Simulation summary

crystal; system; method; remark; upper edge of the ALD window within the scanned range of 50 to 400 °C [°C]
thermal ALD of Ir on Ir(111) using sequential pulses of CpIr(C2H4)2, O₂ and NH₃; doses: 10 Pa for 2 s then 100 Pa for 10 s then 100 Pa for 10 s, with 5 s purges; a mean-field microkinetic model on optB88-vdW//rev-vdW-DF2 (worse than guessing on published processes); "this model missed its lab check; the model has no sink for the precursor's carbon, so any that stays limits growth; no sign that the precursor is stable; near this end, the outcome rests on a by-product's vapour pressure, which is very unsure"; 375